{"compound": "molybdenum", "space_group": "Im-3m", "system": "brittle cleavage along a (100) sheet of Pt solutes occupying Mo lattice sites, 1 Pt per 4 primitive in-plane unit cells (planar density 2.52 × 10¹⁴ cm⁻²), electrically neutral cell, cleaved between layers initially 1.58 Å apart, Pt on the relaxed fracture surface", "method": "r2SCAN meta-GGA", "remark": "r2SCAN probably overstates the clean faces' magnetism", "QTAIM atomic charge q(Pt) [e]": -1.13, "minimum Pt-Mo distance [Å]": 2.653, "height of platinum relative to the outermost substrate atom [Å]": 0.01}
{"compound": "Pt-for-Ta substitution in amorphous Ru50Ta50", "system": "site average", "method": "r2SCAN meta-GGA", "remark": "a learned potential made the glass", "electrons lost by Pt according to Bader charge analysis [e]": -1.05, "QTAIM atomic volume of Pt [Å^3]": 19.5, "Pt magnetic moment [μB]": 0, "NN distance around Pt [Å]": 2.62}
{"compound": "tantalum diboride", "space_group": "P6/mmm", "system": "vacancy-mediated Pt diffusion, on the Ta sublattice, in a pair with one Ta vacancy", "method": "r2SCAN meta-GGA", "Q_Bader(Pt), lowest-energy state [e]": -0.48, "m_Pt, lowest-energy state [μB]": 0, "relaxation volume Ω_rel of the lowest-energy state [Å^3]": 0.5, "closest Pt-B contact in the lowest-energy structure [Å]": 2.08}
{"compound": "TiTaN2", "space_group": "I41/amd", "system": "vacancy-mediated Pt diffusion, atomically ordered alloy, impurity substituting for nitrogen and paired with a vacant nitrogen site", "method": "r2SCAN meta-GGA", "Q_B(Pt, TS) from Bader charge analysis [e]": -1.43, "Pt magnetic moment at the saddle point [μB]": 0, "relaxation volume at the saddle point [Å^3]": 19.1, "nearest platinum-titanium distance at the transition state [Å]": 2.36, "nearest platinum-tantalum distance at the transition state [Å]": 2.45, "nearest platinum-nitrogen distance at the transition state [Å]": 2.93}